{"compound": "gas-phase reaction Ge(hmds)2 → Ge(hmds) + hmds", "system": "hmds: bis(trimethylsilyl)amido", "method": "a collision-limit estimate on ωB97M(2)//PBE0-D3(BJ)", "remark": "not checked against measurements", "log10 of an upper bound on the high-pressure rate constant in s⁻¹ at 200 °C": -16.5, "log10 of an upper bound on the high-pressure rate constant in s⁻¹ at 300 °C": -9.7, "log10 of an upper bound on the high-pressure rate constant in s⁻¹ at 400 °C": -4.9}
{"compound": "gas-phase reaction Zr(allyl)(NMe2)3 → Zr(NMe2)3 + allyl", "method": "a collision-limit estimate on ωB97M-V//PBE0-D3(BJ)", "remark": "not checked against measurements", "log10 of an upper bound on the high-pressure rate constant in s⁻¹ at 200 °C": -11.4, "log10 of an upper bound on the high-pressure rate constant in s⁻¹ at 300 °C": -6.1, "log10 of an upper bound on the high-pressure rate constant in s⁻¹ at 400 °C": -2.4}
{"compound": "the gas-phase reaction Ca(NH2)2 → Ca(NH2) + NH2", "method": "a collision-limit estimate on PBE0-D3(BJ)", "remark": "not checked against measurements", "log10 of an upper bound on the high-pressure rate constant in s⁻¹ at 200 °C": -16.8, "log10 of an upper bound on the high-pressure rate constant in s⁻¹ at 300 °C": -11.0, "log10 of an upper bound on the high-pressure rate constant in s⁻¹ at 400 °C": -6.9}
{"compound": "gas-phase reaction Co(iPr-amd)2 → Co(iPr-amd) + iPr-amd", "system": "iPr-amd: N,N'-diisopropylacetamidinato", "method": "a collision-limit estimate on r2SCAN-D4//PBE0-D3(BJ)", "remark": "not checked against measurements", "log10 of an upper bound on the high-pressure rate constant in s⁻¹ at 200 °C": -23.2, "log10 of an upper bound on the high-pressure rate constant in s⁻¹ at 300 °C": -15.5, "log10 of an upper bound on the high-pressure rate constant in s⁻¹ at 400 °C": -10.0}
{"compound": "gas-phase reaction TeEtCl → TeCl + Et", "method": "a collision-limit estimate on PBE0-D3(BJ)", "remark": "not checked against measurements; spin-orbit coupling is treated only roughly", "log10 of an upper bound on the high-pressure rate constant in s⁻¹ at 200 °C": -4.8, "log10 of an upper bound on the high-pressure rate constant in s⁻¹ at 300 °C": -0.7, "log10 of an upper bound on the high-pressure rate constant in s⁻¹ at 400 °C": 2.1}
{"compound": "gas-phase reaction Sc(triaz)3 → Sc(triaz)2 + triaz", "system": "triaz: 1,3-diisopropyltriazenido", "method": "a collision-limit estimate on r2SCAN-D4//PBE0-D3(BJ)", "remark": "not checked against measurements; the functionals disagree widely", "log10 of an upper bound on the high-pressure rate constant in s⁻¹ at 200 °C": -20.9, "log10 of an upper bound on the high-pressure rate constant in s⁻¹ at 300 °C": -12.9, "log10 of an upper bound on the high-pressure rate constant in s⁻¹ at 400 °C": -7.4}
{"compound": "gas-phase reaction SbMe2(NCO) → SbMe2 + NCO", "method": "a collision-limit estimate on ωB97M(2)//PBE0-D3(BJ)", "remark": "not checked against measurements", "log10 of an upper bound on the high-pressure rate constant in s⁻¹ at 200 °C": -20.4, "log10 of an upper bound on the high-pressure rate constant in s⁻¹ at 300 °C": -13.7, "log10 of an upper bound on the high-pressure rate constant in s⁻¹ at 400 °C": -8.9}
{"compound": "gas-phase reaction TaCl3(OiPr)2 → TaCl3(OiPr) + OiPr", "method": "a collision-limit estimate on CCSD(T)//PBE0-D3(BJ)", "remark": "not checked against measurements", "log10 of an upper bound on the high-pressure rate constant in s⁻¹ at 200 °C": -26.9, "log10 of an upper bound on the high-pressure rate constant in s⁻¹ at 300 °C": -18.6, "log10 of an upper bound on the high-pressure rate constant in s⁻¹ at 400 °C": -12.8}
{"compound": "gas-phase reaction Mo(CO)5(OH2) → Mo(CO)5 + H2O", "method": "a collision-limit estimate on PBE0-D3(BJ)", "remark": "not checked against measurements", "log10 of an upper bound on the high-pressure rate constant in s⁻¹ at 200 °C": 8.1, "log10 of an upper bound on the high-pressure rate constant in s⁻¹ at 300 °C": 9.5, "log10 of an upper bound on the high-pressure rate constant in s⁻¹ at 400 °C": 10.5}
{"compound": "the gas-phase reaction Hf(NMe2)3(SMe) → Hf(NMe2)3 + SMe", "method": "a collision-limit estimate on PBE0-D3(BJ)", "remark": "not checked against measurements", "log10 of an upper bound on the high-pressure rate constant in s⁻¹ at 200 °C": -23.8, "log10 of an upper bound on the high-pressure rate constant in s⁻¹ at 300 °C": -16.4, "log10 of an upper bound on the high-pressure rate constant in s⁻¹ at 400 °C": -11.2}
{"compound": "the gas-phase reaction ZrCl3(NHEt) → ZrCl3 + NHEt", "method": "a collision-limit estimate on r2SCAN-D4//PBE0-D3(BJ)", "remark": "not checked against measurements", "log10 of an upper bound on the high-pressure rate constant in s⁻¹ at 200 °C": -23.3, "log10 of an upper bound on the high-pressure rate constant in s⁻¹ at 300 °C": -15.9, "log10 of an upper bound on the high-pressure rate constant in s⁻¹ at 400 °C": -10.8}
{"compound": "gas-phase reaction SiCl3(NMe2) → SiCl3 + NMe2", "method": "a collision-limit estimate on r2SCAN-D4//PBE0-D3(BJ)", "remark": "not checked against measurements", "log10 of an upper bound on the high-pressure rate constant in s⁻¹ at 200 °C": -21.0, "log10 of an upper bound on the high-pressure rate constant in s⁻¹ at 300 °C": -13.9, "log10 of an upper bound on the high-pressure rate constant in s⁻¹ at 400 °C": -8.9}